{"formula": "orthorhombic KHg2AlS4", "sg": "I222, #23", "case": "K_i^× defect, calculated in a cell of 32 atoms", "xc": "r²SCAN", "largest atomic shift in the host crystal [angstrom]": 0.470}
{"formula": "monoclinic BaCoTaO5", "sg": "C2/c, #15", "xc": "N12", "N(E) within ~0.4 eV of E_F [states/eV per atom]": 0.333, "spin polarization ratio near the Fermi energy [%]": -89.58, "maximum atom-resolved spin moment [Bohr magnetons]": 2.687}